Q: What does ωB97X-D3(BJ) give for the reaction of InF₃ with SiHCl₃ to form In(SiCl₃)F₂ and HF in the gas phase?
A: The length of the first reactant's indium–fluorine bond undergoing reaction is 1.92 Å, the first-reactant Mayer bond order for the In–F bond that undergoes reaction is 0.91, the Hirshfeld charge q_In in reactant 1 is 0.99 e, the length of the reacting H–Si bond in the second reactant is 1.47 Å and the H–Si Mayer bond order in the second reactant (reacting bond) is 0.94.